Calculated properties

Calculations on VMoIr10 [Imm2, No. 44] with SCAN+rVV10 (remark: doubtful: it includes the strain energy of another functional's geometry) yield an excess enthalpy over a mechanical mixture of P-62m MoIr5 and P-62m VIr5 of 0.775 meV atom⁻¹.